DFT results

Formula, Symmetry, Functional, Remark, ΔH_mix relative to K2Ag2ZrS4 (C222) and K2Au2ZrS4 (C222) [meV/atom]
ZrAuAgK2S4, C222, r2SCAN, doubtful: it includes the strain energy of another functional's geometry, 1.279